Simulation summary

## Si dangling bond with two Si and one O back bonds near the Si(001)/Al2O3 interface, 0.6 Å into the Si from interface 2, the lower (001) face of Si against Al2O3, total charge 0, reaction: Si• + HF → Si-F + H
r²SCAN results
remark: one path at one site in one model; the released atom ends up bonded, not free; an end point may not be fully relaxed; not checked against measurements
energy of the reaction-path end point relative to the neutral dangling bond and HF at infinite separation: -1.05 eV